First-principles data

PET-OMat-S (machine-learned potential) run on tetragonal Sr2MgAg in P4/mmm, #123, Zn(Mg) center, 1 out of 8 finished: energy of substitution = -0.22 eV
r²SCAN+D3(BJ)-ATM run on monoclinic Ba2GeBi2 in C2/m, #12, Ca(Ba) center (10-fold site), 1 out of 12 finished: energy of substitution = 0.82 eV
hybrid DFT (HSE06) run on tetragonal MgPd2Cu in I4/mmm, #139, Cd(Pd) center (site 1 of 2), 1 out of 16 (remark: doubtful: it includes the strain energy of another functional's geometry) finished: energy of substitution = 1.15 eV
hybrid DFT (HSE06) run on Ta2Te3, Cl substituting for Te (site 2 of 3) in a sheet, 1 in 18 finished: energy of substitution = -0.92 eV
hybrid DFT (HSE06) run on tetragonal Cu2TlAlSe4 in I-4, #82, Zn(Al) center, 1 out of 4 (remark: doubtful: it includes the strain energy of another functional's geometry) finished: energy of substitution = 1.45 eV
DFT (r2SCAN) run on monoclinic SnGe3O8 in P2/m, #10, N(O) center (site 3 of 4), 1 out of 32 finished: energy of substitution = 4.26 eV
r²SCAN+rVV10 run on triclinic Zr4CN3 in P-1, #2, P(C) center, 1 out of 4 (remark: doubtful: it includes the strain energy of another functional's geometry) finished: energy of substitution = 1.35 eV
DFT (PBEsol) run on TaW2 in I4/mmm, Ti substituting for W, 1 in 18 finished: energy of substitution = 0.37 eV
r²SCAN+SOC run on Hf3Ge2 in P4/mbm, Sn substituting for Hf (4-fold site), 1 in 18 (remark: doubtful: it includes the strain energy of another functional's geometry) finished: energy of substitution = 2.04 eV
hybrid DFT (HSE06) run on tetragonal Cs3PtH5 in P4/mbm, #127, Rb(Cs) center (14-fold site), 1 out of 12 finished: energy of substitution = 0.15 eV
DFT-LDA run on rhombohedral IrNiGe2Si2 in R-3m, #166, As(Ge) center, 1 out of 8 (remark: doubtful: it includes the strain energy of another functional's geometry) finished: energy of substitution = 0.15 eV
PET-OMat-S (machine-learned potential) run on chalcopyrite silver gallium selenide in I-42d, #122, Cd(Ag) center, 1 out of 8 finished: energy of substitution = -0.26 eV